Simulation summary

| Formula | Symmetry | Functional | Calculated band gap [eV] |
|---|---|---|---|
| orthorhombic Rb₂NaI₃ | #71 | HSE06 | 4.63 |
| rhombohedral Y₈CSe₃S₃ | #166 | HSE06 | 0.00 |
| trigonal TlMnGaF₆ | #149 | HSE06 | 5.04 |
| CsK2AlF6 | P21/c | HSE06 | 8.34 |
| monoclinic Cs₂MgGeO₄ | #7 | HSE06 | 5.43 |
| SrAgTe2 | I4/mmm | HSE06 | 0.00 |
| monoclinic Ag₄SF₃ | #13 | HSE06 | 0.00 |
| tetragonal KAgAu₂F₈ | #82 | r²SCAN | 1.76 |
| trigonal Rb₃PbZn₂F₉ | #164 | HSE06 | 5.51 |
| triclinic C₁₅H₁₂N₂OS | #2 | HSE06 | 3.59 |
| trigonal Sr₃Al₂SnO₉ | #164 | HSE06 | 0.00 |
| SrCa3N2Br2 | Pm | HSE06 | 3.32 |
| CoRhSe4 | P2/m | r²SCAN+rVV10 | 0.00 |
| tetragonal Y₃Co₂Au | #123 | r²SCAN | 0.00 |
| CaSiTeO6 | P-31c | HSE06 | 5.51 |
| triclinic C₁₈H₁₀F₂N₂O₄ | #2 | r²SCAN+rVV10 | 1.30 |
| cubic Sr₂YRuO₆ | #225 | HSE06 | 2.12 |
| rhombohedral Li₁₂PuN₆ | #148 | HSE06 | 2.16 |
| trigonal K₃ThU₂O₉ | #156 | r²SCAN+U | 1.37 |
| rhombohedral TlBiSe₂ | #166 | GW (G₀W₀@r²SCAN) | 0.61 |
| monoclinic K₃Ni₂AsO₆ | #12 | HSE06 | 4.29 |
| Tl2BaSn2S4 | C2/m | HSE06 | 0.85 |
| FeAlCrO4 | C2/c | HSE06 | 2.84 |
| Na3Ca2TaSe6 | C2/m | r²SCAN+rVV10 | 1.27 |